Simulation summary

Within HSE06+D3(BJ), monoclinic NbTe2 is found to have a mean density of states in a window of roughly ±0.4 eV centred on E_F of 0.283 states/eV per atom.